Simulation summary

Formula & Space group & System & Theory & Remark & Result & measured \\
\hline
C40 CrSi2 & P6222 & - & PBEsol+DMFT & - & calculated band gap 0.27 eV & band gap 0.3 eV (approximate value) \\
Mn1 Ni1 Pd1 Pt1 & Pmmm, no. 47 & constrained to the MnCoPtNi lattice & PBEsol & doubtful & density of states within about 0.2 eV of the Fermi level 0.927 states/eV per atom; mean Fermi velocity 3.140 10⁵ m/s; spin polarisation near the Fermi level 18.97 % & - \\
Ni3Au & I4/mmm & - & HSE06 & - & calculated band gap 0.00 eV & - \\
Co1 Mo1 O6 Y2 & R-3, no. 148 & - & WC & not the ground state & net moment 0.30 μB per atom & - \\
Ca2 Mn1 O3 & Immm, no. 71 & +3.6% [010] uniaxial strain, lateral dimensions fixed & HSE06 & - & net moment 0.00 μB per atom & - \\
Ni1 Se2 & C2/m, no. 12 & - & r²SCAN & - & shortest distance from Ni to its first shell of neighbours 2.388 Å; longest distance from Ni to its first shell of neighbours 2.510 Å & - \\
Ni1 Ta3 W2 & P4/mmm, no. 123 & sheared by +2.25% between the [001] and [100] axes & r²SCAN & - & density of states within about 0.2 eV of the Fermi level 0.886 states/eV per atom; energy relative to the unstrained cell 1.752 meV/atom; shear stress 1.564 GPa & - \\
Pb4CdSe2Te3 & I4mm & - & GFN1-xTB (tight binding) & without LO-TO splitting & top optical phonon 163 cm⁻¹ & - \\
Au2 Cd1 Ge1 S4 & Pmn2$_1$, no. 31 & constrained to the Ag$_2$CdGeS$_4$ lattice & r²SCAN & - & median energy of the optical transitions 5.148 eV & - \\
Co4 Fe1 Sn5 & P4/mmm, no. 123 & - & r²SCAN+rVV10 & - & net moment 0.47 μB per atom & - \\
Al1 Hf1 Mg2 & P4/mmm, no. 123 & - & r²SCAN & - & density 5.399 g/cm³; mean distance to the nearest neighbour 2.951 Å; lattice constant a 4.173 Å; lattice constant c 4.488 Å; mean distance from the Al site to its 12 nearest neighbours 3.026 Å & - \\
C14H4Te12 & P-1 & at 1.5 GPa & HSE06+D3(BJ) & - & calculated band gap 0.43 eV & - \\
Hg1 Pb3 S4 & P1, no. 1 & - & PBEsol & - & calculated band gap 0.40 eV & - \\
Cd1 Cu1 Ga1 Ir1 & I-4m2, no. 119 & - & r²SCAN & - & energy of formation -0.04 eV per atom & - \\
laitakarite (Bi$_4$Se$_3$) & - & uniaxial strain ε = -1.2% along [0001] & r²SCAN+D3(BJ) & - & mean transverse strain 0.293 % & - \\
Br7 Nb3 Te1 & P3m1, no. 156 & constrained to the Nb$_3$TeI$_7$ lattice & r²SCAN+D3(BJ) & - & mean electron mass 2.36 electron masses & - \\
Ba1 Hf1 N2 & P4/nmm, no. 129 & - & vdW-DF-cx & - & volume 17.7 Å³ per atom & - \\
Mg4 Mn1 Pd5 & P4/mmm, no. 123 & - & PBEsol & not the ground state; doubtful & density of states within about 0.2 eV of the Fermi level 0.312 states/eV per atom & - \\
Cs2CuBrCl6 & I4/mmm & - & r²SCAN & - & calculated smallest direct gap 0.770 eV & - \\
FeNiSi & P63/mmc & - & rev-vdW-DF2 & - & net moment 0.52 μB per atom & - \\
BaAuBiSe3 & P21/m & - & PET-OMat-S (machine-learned potential) & - & shear modulus (Hill average) 14.30 GPa; Young's modulus (Hill average) 37.38 GPa; Poisson's ratio (Hill average) 0.306; longitudinal speed of sound in a polycrystal 2.690 km/s; transverse speed of sound in a polycrystal 1.421 km/s; elastic Debye temperature 151.4 K & - \\
Al5 Ni2 Ti1 & Cm, no. 8 & - & AM05 & - & density of states within about 0.2 eV of the Fermi level 0.457 states/eV per atom & - \\
TiNi2Al & P4/mmm & - & HSEsol & - & calculated band gap 0.00 eV & TiNi2Al (Heusler, Fm-3m): band gap 0 eV (a metal, no gap) \\
In4HgTe3 & Cmmm & - & r²SCAN & doubtful & energy relative to the P2/c order 8.137 meV/atom & - \\